DFT results

Co3Fe3Hf4Mn2 in R-3m | GGA-PBEsol | lowest optical-branch frequency at the BZ center (negative for an imaginary mode) 71.61 1/cm
FeIr4La2Si3 in P-4m2 | PBEsol+DMFT (remark: not the ground state) | largest screened d-shell local moment in the paramagnetic phase 2.035 μ_B | highest instantaneous on-site magnetic moment of the d electrons 2.470 μ_B
GePt4S5 in R-3m | HSE | theoretical bandgap 0.00 eV
BaPbCoGe2 in I4mm, on the lattice of BaPbRhGe2 | r2SCAN+rVV10 | mean density of states in a window of roughly ±0.2 eV centred on EF 0.566 states/eV per atom
Mg2Se3Te2Zn3 in Cm | GGA-PBEsol | mean atomic volume 26.2 Å3/atom
CaLaOP in R-3m | r²SCAN | conduction-band effective mass 1.89 mₑ
C3Ge4Si6Sn in Cm | DFT-LDA | formation energy per atom 0.18 eV atom⁻¹
Ti3SbTe6 in R-3, on the lattice of Ti3VTe6 | v2-sregTM | mean density of states in a window of roughly ±0.2 eV centred on EF 0.715 states/eV per atom